Computed values

At the r2SCAN+U level, CsCrAs2O7 (space group P21/c) shows an electrons per atom (filled shells, As 4p) of 1.2, a band centre from the valence band top (filled shells, As 4p) of -5.56 eV, an electrons per atom (filled shells, O 2p) of 5.0 and a band centre from the valence band top (filled shells, O 2p) of -3.20 eV.

At the r2SCAN level, Au2ZrMg3 (space group Pmc21) shows an electrons per atom (filled shells, Zr 4d) of 3.4, a band centre from the Fermi level (filled shells, Zr 4d) of -1.85 eV, an electrons per atom (filled shells, Au 5d) of 9.7 and a band centre from the Fermi level (filled shells, Au 5d) of -5.18 eV.

At the r2SCAN+U+rVV10 level, Fe2CoTlCl8 (space group P-1) shows an electrons per atom (filled shells, Tl 6s) of 2.0, a band centre from the Fermi level (filled shells, Tl 6s) of -3.92 eV, an electrons per atom (filled shells, Tl 6p) of 0.7, an electrons per atom (filled shells, Co 3d) of 7.2, a band centre from the Fermi level (filled shells, Co 3d) of -4.27 eV and an electrons per atom (filled shells, Fe 3d) of 6.0.

According to r2SCAN, Np2UNa3S6 (space group C2/m) has an electrons per atom (filled shells, S 3p) of 4.7 and a band centre from the valence band top (filled shells, S 3p) of -3.74 eV.